First-principles data

We ran PET-OMat-S (machine-learned potential) on Pb2MoWO8 in I-4 and found that its volume is 15.6 Å3/atom.
We ran r²SCAN on oxygen incorporated on the nitrogen sublattice in Zr2N in P42/mnm (dopant: O, 25%) and found that its electronic density of states near the Fermi level (within about 0.4 eV) is 0.448 states/eV per atom.
When a two-dimensional crystal of Ga2TeSe in R3m (thickness 1 layer) is calculated with r²SCAN+rVV10 (remark: doubtful), the ionisation energy is 5.71 eV.
We ran LDA on the (101) surface of epsilon-TiH2 in I4/mmm (10.2 Å film) and found that its electronic density of states near the Fermi level (within about 0.2 eV) is 0.600 states/eV per atom.
We ran LDA on a (110)-oriented surface of Mn2ZnAl in P4/mmm (3.8 Å thick layer) and found that its net spin moment is 1.73 μ_B/atom.
We ran PBEsol on tin incorporated on the scandium sublattice in calcite-type ScBO3 (dopant: Sn, 25%) and found that its lattice parameter a is 4.816 angstrom, its unit-cell parameter c is 15.46 angstrom, its mean distance between the dopant and its 6 nearest neighbours is 2.261 angstrom and its volume change per atom is 3.795 %.
We ran r²SCAN on a neutral tin monovacancy in SnGe7Si2 in Cm (supercell of 40 atoms) and found that its average outward relaxation of the first-neighbor shell around the defect is -0.375 angstrom and its largest atomic shift in the host crystal is 0.497 angstrom.
We ran PET-OMat-S (machine-learned potential) on boron incorporated on the aluminum sublattice (site 4 of 5) in InAl5N6 in Cm (1 out of 10) and found that its energy of substitution is 3.00 eV.
We ran WC on the (001) surface of Ni3Ga4 in C2/m (9.3 Å film) and found that its electronic density of states near the Fermi level (within about 0.2 eV) is 0.542 states/eV per atom.
When a two-dimensional crystal of BN in P-6m2 (3L) is calculated with r²SCAN, the ionisation energy is 6.02 eV.
We ran revTPSS on a neutral gallium-on-selenium antisite defect in a sheet of Ga2SeS (32-atom supercell, referenced to the pure elements) (remark: doubtful: it includes the strain energy of another functional's geometry) and found that its defect formation enthalpy ΔHf is 3.37 eV.
We ran WC on a (001)-oriented surface of SrSi2 in P4332 (9.7 Å thick layer) (remark: doubtful: it includes the strain energy of another functional's geometry) and found that its γ_surf is 0.95 J/m2.